DFT results

r2SCAN meta-GGA run on Ca2IrCu3 (R-3m) finished: size of the Ir NMR quadrupolar coupling CQ = 606 MHz, Ir NQR frequency ν_NQR (highest line) = 303 MHz
r2SCAN meta-GGA run on La2OsO5 (I4/m) finished: size of the Os NMR quadrupolar coupling CQ = 1579 MHz, Os NQR frequency ν_NQR (highest line) = 789 MHz
r2SCAN meta-GGA run on Ti2MnFeIr2Al2 (P-4m2) finished: size of the Mn NMR quadrupolar coupling CQ = 0.655 MHz, Mn NQR frequency ν_NQR (highest line) = 0.197 MHz
r2SCAN meta-GGA run on Y4MgAu (F-43m) finished: size of the Au NMR quadrupolar coupling CQ = 625 MHz, Au NQR frequency ν_NQR (highest line) = 312 MHz
r2SCAN meta-GGA run on Ba2Au3Ga6 (P-62m) finished: size of the Au NMR quadrupolar coupling CQ = 47.9 MHz, Au NQR frequency ν_NQR (highest line) = 25.5 MHz
r2SCAN meta-GGA run on SrZn (Cmcm) finished: size of the Zn NMR quadrupolar coupling CQ = 10.0 MHz, Zn NQR frequency ν_NQR (highest line) = 2.90 MHz
r2SCAN meta-GGA run on Cs2Au2Tl (C2/c) finished: size of the Au NMR quadrupolar coupling CQ = 251 MHz, Au NQR frequency ν_NQR (highest line) = 129 MHz
r2SCAN meta-GGA run on Ba8Ni2Cu (C2/m) finished: size of the Cu NMR quadrupolar coupling CQ = 12.6 MHz, Cu NQR frequency ν_NQR (highest line) = 6.82 MHz
r2SCAN meta-GGA run on BaAuPuS3 (Cmcm) finished: size of the Au NMR quadrupolar coupling CQ = 206 MHz, Au NQR frequency ν_NQR (highest line) = 111 MHz
r2SCAN meta-GGA run on Ba2PdOsO6 (C2/m) finished: size of the Os NMR quadrupolar coupling CQ = 693 MHz, Os NQR frequency ν_NQR (highest line) = 347 MHz
r2SCAN meta-GGA run on Ca2Pd5Au4 (Fmmm) finished: size of the Au NMR quadrupolar coupling CQ = 256 MHz, Au NQR frequency ν_NQR (highest line) = 129 MHz
r2SCAN meta-GGA run on CaIrSi2 (Cmcm) finished: size of the Ir NMR quadrupolar coupling CQ = 301 MHz, Ir NQR frequency ν_NQR (highest line) = 170 MHz
r2SCAN meta-GGA run on La8IrAu2C (P-1) finished: size of the Au NMR quadrupolar coupling CQ = 178 MHz, Au NQR frequency ν_NQR (highest line) = 95.8 MHz
r2SCAN meta-GGA run on Sr2LaAu (P4mm) finished: size of the Au NMR quadrupolar coupling CQ = 46.3 MHz, Au NQR frequency ν_NQR (highest line) = 23.2 MHz
r2SCAN meta-GGA run on SrCa3Au (P21/m) finished: size of the Au NMR quadrupolar coupling CQ = 205 MHz, Au NQR frequency ν_NQR (highest line) = 103 MHz
r2SCAN meta-GGA run on IrAuZn2 (I4/mmm) finished: size of the Au NMR quadrupolar coupling CQ = 306 MHz, Au NQR frequency ν_NQR (highest line) = 153 MHz
r2SCAN meta-GGA run on SrHg4F10 (I4/m) finished: size of the Hg NMR quadrupolar coupling CQ = 10.2 MHz, Hg NQR frequency ν_NQR (highest line) = 5.59 MHz
r2SCAN meta-GGA run on ZrIrPdZn (I-4m2) finished: size of the Ir NMR quadrupolar coupling CQ = 57.1 MHz, Ir NQR frequency ν_NQR (highest line) = 28.5 MHz
r2SCAN meta-GGA run on BaAu2Al2 (I4/mmm) finished: size of the Au NMR quadrupolar coupling CQ = 54.6 MHz, Au NQR frequency ν_NQR (highest line) = 27.3 MHz
r2SCAN meta-GGA run on TiAuGa (Immm) finished: size of the Au NMR quadrupolar coupling CQ = 210 MHz, Au NQR frequency ν_NQR (highest line) = 108 MHz
r2SCAN meta-GGA run on TaVRhIr (I-4m2) finished: size of the Ir NMR quadrupolar coupling CQ = 22.7 MHz, Ir NQR frequency ν_NQR (highest line) = 12.0 MHz
r2SCAN meta-GGA run on CaAuCdIn (Cmc21) finished: size of the Au NMR quadrupolar coupling CQ = 217 MHz, Au NQR frequency ν_NQR (highest line) = 108 MHz
r2SCAN+U run on Tl2Ba3SrCu2HgO10 (I4mm) finished: size of the Hg NMR quadrupolar coupling CQ = 739 MHz, Hg NQR frequency ν_NQR (highest line) = 370 MHz
r2SCAN meta-GGA run on ThOs2B2 (Fddd) finished: size of the Os NMR quadrupolar coupling CQ = 685 MHz, Os NQR frequency ν_NQR (highest line) = 346 MHz